First-principles data

Formula & Case & Functional & Remark & Bond length F-Si [Å] & Bond length F-Ti (to the adsorbate) [Å] \\
\hline
F/Si(100)-(2×1) (1 ML, one F per dimer atom) & surface F atom (bonded to Si, and to Ti of the adsorbate; 0.1 Å above the adsorbate-free surface's top heavy atom) beside intact adsorbed Ti(NMe2)4, adsorbed at a surface density of 0.85 × 10¹⁴ per cm² & r2SCAN+rVV10 & partly dissociated, with a bond stretched by over 18%; at best metastable, as a reacted form is lower & 1.88 & 2.18 \\